P21/c HfO₂ co-doped with 12.5% Al on the cation sublattice and 6.25% F on the anion sublattice, fully relaxed, single Hf₂₈Al₄O₆₀F₄ SQS | r2SCAN+rVV10 | angle between the a and c axes of the monoclinic cell (β) 98.0 ° | volume per cation 33.87 Å3
ZrF₄(100) in the β phase, reaction Zr* + 4 F* + 2 HCl(g) → Zr vacancy + ZrF2Cl2(g) + 2 HF(g) at a top Zr atom (originally bonded to 6 F), 1.54 nm² supercell | RPBE//r2SCAN+rVV10 (remark: r2SCAN+rVV10 missed its lab check on which materials etch) | ΔE_overall per atom removed 1.13 eV
corundum (Al₂O₃), Sn replacing Al (Sn_Al), direction-averaged, q = +1, n_def = 1e20 cm⁻³, carrier-phonon scattering not included | PBEsol (partly with r2SCAN force constants) + T-matrix and Boltzmann transport (remark: the same calculation in r2SCAN missed its lab check on dopants that give free carriers; the defect's scattering is probably a little low) | reduction in lattice thermal conductivity at 300 K 25 % | added lattice thermal resistivity Δ(1/κL) at 300 K 9.2 m K/kW
amorphous Si3N4 with 4.3 NH2 and 4.3 NH per nm², reaction [C8H17O3P]H* + RuO4 → [C8H17O3P]ORuO2(OH)* at a full inhibitor layer of octylphosphonic acid (bound by OctPO3H2 + NH2* → PC8H18O3* + NH3; 4.3 per nm²), 1.16 nm² cell, gas at 10 Pa | transition-state theory on r2SCAN+rVV10 (remark: not checked against measurements; its edge-sharing tetrahedra may be unusually reactive; one patch of a glass that a learned potential made; the slab has a lower form; with estimated vibrations) | Arrhenius activation energy of the surface reaction starting from the adsorbed state at 250 °C 0.91 eV | log10 of the first-order pre-exponential factor for reaction of the adsorbed species in s⁻¹ at 250 °C 12.4 | decadic logarithm of the rate coefficient in s⁻¹ for reaction out of the adsorbed state at 250 °C 3.6 | log10 of the reverse rate constant in s⁻¹ at 250 °C -7.2 | decadic logarithm of the reaction probability per incident molecule at 250 °C -8.3
Al₂O₃ on GaAs(001) with Ga termination, mean line of the regular As atoms inside the GaAs in a stack | PBEsol ΔSCF on HSE06 geometries (remark: one small model of the interface) | As 3d ΔBE, solid (vs. GaAs VBM) minus AsH₃ gas (vs. vacuum level) -7.91 eV
a free-standing (100) film of 6 cation layers cut from antipolar orthorhombic (Pbca) HfO2, indexed on a 10.0 × 5.2 × 5.0 Å cell, at -3% biaxial strain, bare | r2SCAN+rVV10 (remark: not checked against measurements; it may have no barrier to the lower form; only metastable) | mean nearest-neighbor cation–anion distance in cation layer 1 from the surface (two-face average) 2.049 Å | mean nearest-neighbor cation–anion distance in cation layer 2 from the surface (two-face average) 2.085 Å | mean nearest-neighbor cation–anion distance in cation layer 3 from the surface (two-face average) 2.113 Å
conversion of HF and InCl₂(AsH₂)(H₂O) to AsH₃ and InFCl₂(H₂O) in an aqueous medium, in pure water, 1 M undissociated molecules, continuum solvation only | LC-ωPBE-D3(BJ)/SMD//B3LYP-D4 (remark: checked against only a few measurements; the continuum hydrates HF too weakly) | ΔG of reaction (25 °C) 6.4 kJ mol⁻¹
(110)-oriented rutile TiO₂ with a bare surface, ligand transfer O* + SOCl2 → O-SOCl* + Cl*, which hands Cl to a top Ti atom (originally bonded to 5 O), 1.15 nm² supercell | transition-state theory on RPBE//r2SCAN+rVV10 (remark: not checked against measurements; sensitive to the slab's thickness) | log10 of the reaction rate per free site (s⁻¹) from the gas at 1 Torr and 350 °C -6.7